First-principles data

DFT-r2SCAN predicts that GaP2N3 (space group No. 63) has a density of states within about 0.4 eV of the Fermi level of 0.248 states/eV per atom.

MS2 gives Ge3Bi2Te6 (space group No. 160) a density of states within about 0.4 eV of the Fermi level of 0.234 states/eV per atom.

DFT-PBE predicts that Sn2GeSi3Sb8 (space group No. 6) has a density of states within about 0.4 eV of the Fermi level of 0.293 states/eV per atom.

DFT-r2SCAN predicts that HfTi6N7 (space group No. 139) has a density of states within about 0.4 eV of the Fermi level of 0.410 states/eV per atom.